Computed values

Q: What does r2SCAN give for CsCl-type HfRu(110) (d_slab = 11.3 Å)?
A: The density of states N(E) averaged over approximately E_F ± 0.2 eV is 0.543 states/eV per atom.